compound; space group; system; functional; result
MnP-type PdSi; Pnma; (001) surface, 12.1 Å film; LDA; mean density of states in a window of roughly ±0.2 eV centred on E_F 0.427 states/eV per atom
antiperovskite Ti3TlN; -; -; PBEsol; calculated VBM–CBM gap 0.00 eV
cubic Cd3HgTe4; P-43m; -; Stillinger-Weber (force field); "isotropic shear modulus μ (Hill approximation) 18.47 GPa; Young's modulus (Voigt–Reuss–Hill average) 48.40 GPa; mixing enthalpy with respect to F-43m CdTe and F-43m HgTe 0.017 meV atom⁻¹; Poisson's ratio from the Hill-averaged bulk and shear moduli 0.310; longitudinal sound velocity v_l (polycrystalline) 3.235 km s⁻¹; shear sound speed (polycrystalline) 1.697 km s⁻¹"
hexagonal ScAuGe; P6_3mc; (10-10) slab, 11.2 Å thick; MACE-MPA-0 (machine-learned potential); γ_surf 1.26 J/m²